First-principles data

Crystal & Symmetry & Case & Theory & Remark & Substitution energy E_sub [eV] \\
\hline
monoclinic ZrTiTe₄ & P2/m & Ni substituting for Ti, 1/4 substitution & DFT (r2SCAN) & doubtful: it includes the strain energy of another functional's geometry & 2.80 \\
TiNbMnRu & P4mm & V substituting for Mn, 1 in 8 & DFT (PBEsol) & - & 0.55 \\